DFT results

formula & symmetry & functional & remark & enthalpy of formation [eV atom⁻¹] \\
\hline
NbSi4C5 & I-4m2 & PBEsol & - & -0.04 \\
VSi & Amm2 & MACE-MPA-0 (machine-learned potential) & doubtful: it relaxed to a cell whose proportions differ from the given one's by over 8% & -0.32 \\